Computed values

formula  symmetry  functional  V/N [Å^3/atom]
TbFe2SiC  C2/c  r2SCAN  13.9
Nd2Tb4O8(O2)  P2_1/c  r2SCAN  15.1